compound  space group  system  method  near-Fermi-level density of states (DOS, window half-width ≈ 0.2 eV) [states/eV per atom]  average Fermi velocity [10⁵ m/s]  E_strained − E_unstrained [meV atom⁻¹]  mean in-plane stress (negative in compression) [GPa]
B2 RuAl  Pm-3m  -3% biaxial strain in the (001) plane  r2SCAN meta-GGA  0.698  6.091  29.89  -12.13